DFT results

[MACE-MPA-0 (machine-learned potential)] NbCo₂ (P6₃/mmc, no. 194), -1.5% uniaxial strain parallel to [0001]: strain-induced change in total energy = 1.518 meV atom⁻¹, axial stress under uniaxial loading (tensile positive) = -2.540 GPa
[r2SCAN+rVV10] CdI2-type VTe₂, -1.5% (0001) biaxial strain (remark: doubtful): strain-induced change in total energy = 2.082 meV atom⁻¹, average in-plane stress (σxx + σyy)/2 (tensile > 0) = -0.691 GPa
[rVV10] CH7N7O4 (Pc), +3.6% biaxial strain in the (001) plane: strain-induced change in total energy = 1.137 meV atom⁻¹, average in-plane stress (σxx + σyy)/2 (tensile > 0) = 0.532 GPa
[PET-OMAD-S (machine-learned potential)] CuGePS (R3m), +3% shear strain between [0001] and [1-100]: strain-induced change in total energy = 1.766 meV atom⁻¹, shear stress τ = 1.008 GPa
[r2SCAN meta-GGA] Cs₂Hg₂Te₃ (C2/m, no. 12), sheared by +3% between the [100] and [010] axes: strain-induced change in total energy = 1.203 meV atom⁻¹, shear stress τ = 0.295 GPa
[SCAN+rVV10] antifluorite Mg₂C, +1% uniaxial strain parallel to [111]: strain-induced change in total energy = 0.634 meV atom⁻¹, axial stress under uniaxial loading (tensile positive) = 1.526 GPa
[r2SCAN meta-GGA] Mg₅Pd₄Pt (P4/mmm, no. 123), sheared by +2.25% between the [100] and [001] axes: strain-induced change in total energy = 1.862 meV atom⁻¹, shear stress τ = 1.706 GPa
[MACE-MPA-0 (machine-learned potential)] zircon-type YbAsO₄, -1.5% uniaxial strain parallel to [001]: strain-induced change in total energy = 1.598 meV atom⁻¹, axial stress under uniaxial loading (tensile positive) = -2.419 GPa
[GGA-PBEsol] indium beta-alumina (InAl₁₁O₁₇), -1% (10-10) biaxial strain: strain-induced change in total energy = 2.132 meV atom⁻¹, average in-plane stress (σxx + σyy)/2 (tensile > 0) = -3.216 GPa
[r2SCAN meta-GGA] Ge₃Si (P2₁/m, no. 11), -1% (001) biaxial strain: strain-induced change in total energy = 2.873 meV atom⁻¹, average in-plane stress (σxx + σyy)/2 (tensile > 0) = -1.956 GPa
[PET-OMat-S (machine-learned potential)] In₄GaP₃As₂ (Imm2, no. 44), -1% (001) biaxial strain: strain-induced change in total energy = 1.360 meV atom⁻¹, average in-plane stress (σxx + σyy)/2 (tensile > 0) = -0.851 GPa
[r2SCAN meta-GGA] Sc₃S₂ (R-3m, no. 166), -3% (10-10) biaxial strain: strain-induced change in total energy = 21.45 meV atom⁻¹, average in-plane stress (σxx + σyy)/2 (tensile > 0) = -5.785 GPa
[r2SCAN meta-GGA] Sr₂Cu₂ZrSe₅ (C2/m, no. 12), +3% uniaxial strain parallel to [010]: strain-induced change in total energy = 6.383 meV atom⁻¹, axial stress under uniaxial loading (tensile positive) = 2.919 GPa
[GGA-PBEsol] Ba2TlPCl2 (P-6m2), -0.75% uniaxial strain along [1-100]: strain-induced change in total energy = 0.216 meV atom⁻¹, axial stress under uniaxial loading (tensile positive) = -0.225 GPa
[EAM (force field)] W₃Pt (Pm-3n, no. 223), +1% (001) biaxial strain: strain-induced change in total energy = 5.904 meV atom⁻¹, average in-plane stress (σxx + σyy)/2 (tensile > 0) = 5.653 GPa
[GGA-PBEsol] Ba₅SnS₆ (C2/m, no. 12), -3% (100) biaxial strain (remark: doubtful: two programs disagree under PBEsol): strain-induced change in total energy = 12.54 meV atom⁻¹
[PET-MAD-S 1.6 (machine-learned potential)] Ga3PAsSb (P3m1), -1% uniaxial strain along [0001]: strain-induced change in total energy = 0.999 meV atom⁻¹, axial stress under uniaxial loading (tensile positive) = -1.288 GPa
[r2SCAN meta-GGA] Ca2Ir3As4 (P4mm), +1.5% uniaxial strain along [001], other dimensions held: strain-induced change in total energy = 1.823 meV atom⁻¹, axial stress under uniaxial loading (tensile positive) = 2.059 GPa
[PET-OMAD-S+D3(BJ) (machine-learned potential)] Sb₂Se₂Te (R3m, no. 160), sheared by +3.6% between the [11-20] and [0001] axes: strain-induced change in total energy = 3.823 meV atom⁻¹, shear stress τ = 1.290 GPa
[PET-OMat-S (machine-learned potential)] PbHfS3 (R3c), -0.8% biaxial strain in the (0001) plane: strain-induced change in total energy = 1.203 meV atom⁻¹, average in-plane stress (σxx + σyy)/2 (tensile > 0) = -0.987 GPa
[PET-OMat-S (machine-learned potential)] MnSn₂ (I4/mcm, no. 140), (110)-plane biaxial strain: +2.4%, cell clamped out of plane: strain-induced change in total energy = 12.04 meV atom⁻¹, average in-plane stress (σxx + σyy)/2 (tensile > 0) = 3.697 GPa
[vdW-DF-C09] Sr₄AuZn₃ (Pmm2, no. 25), -3% (001) biaxial strain (remark: doubtful): strain-induced change in total energy = 9.393 meV atom⁻¹
[PET-OMat-S+D3(BJ) (machine-learned potential)] HfTiSnS₆ (R-3, no. 148), +2.25% uniaxial strain parallel to [11-20]: strain-induced change in total energy = 3.374 meV atom⁻¹, axial stress under uniaxial loading (tensile positive) = 2.274 GPa
[MACE-MPA-0 (machine-learned potential)] ZrTi5S8 (Cmmm), -1.5% uniaxial strain along [001]: strain-induced change in total energy = 1.199 meV atom⁻¹, axial stress under uniaxial loading (tensile positive) = -1.516 GPa
[r2SCAN meta-GGA] Ba6MoWO12 (R-3), +1% biaxial strain in the (10-10) plane: strain-induced change in total energy = 1.199 meV atom⁻¹, average in-plane stress (σxx + σyy)/2 (tensile > 0) = 1.184 GPa
[SevenNet-0 (machine-learned potential)] cotunnite HfO₂, -1.5% (001) biaxial strain: strain-induced change in total energy = 5.229 meV atom⁻¹, average in-plane stress (σxx + σyy)/2 (tensile > 0) = -5.631 GPa
[SevenNet-0+D3(BJ) (machine-learned potential)] Ba₄Mg₄AsP₃O₂ (Amm2, no. 38), -3% (010) biaxial strain: strain-induced change in total energy = 9.156 meV atom⁻¹, average in-plane stress (σxx + σyy)/2 (tensile > 0) = -2.310 GPa
[MACE-MPA-0 (machine-learned potential)] V₃Cr₄ (R-3, no. 148), +1% uniaxial strain parallel to [0001]: strain-induced change in total energy = 0.680 meV atom⁻¹, axial stress under uniaxial loading (tensile positive) = 1.752 GPa
[PET-OMat-S (machine-learned potential)] Nb₂WCo₄Ag (Pmmm, no. 47), -3% uniaxial strain parallel to [100]: strain-induced change in total energy = 4.588 meV atom⁻¹, axial stress under uniaxial loading (tensile positive) = -3.521 GPa
[r2SCAN meta-GGA] CuAgHgSnTe4 (I-4), +0.75% biaxial strain in the (001) plane: strain-induced change in total energy = 0.731 meV atom⁻¹, average in-plane stress (σxx + σyy)/2 (tensile > 0) = 0.541 GPa
[PET-OMat-S (machine-learned potential)] PbCdSnTe₃ (P3m1, no. 156), (0001)-plane biaxial strain: +3.6%, cell clamped out of plane: strain-induced change in total energy = 18.53 meV atom⁻¹, average in-plane stress (σxx + σyy)/2 (tensile > 0) = 2.140 GPa
[SevenNet-l3i5+D3(BJ) (machine-learned potential)] C₄H₁₀N₂O₂ (Pnma, no. 62), (100)-plane biaxial strain: +1.6%, cell clamped out of plane: strain-induced change in total energy = 0.778 meV atom⁻¹, average in-plane stress (σxx + σyy)/2 (tensile > 0) = 0.769 GPa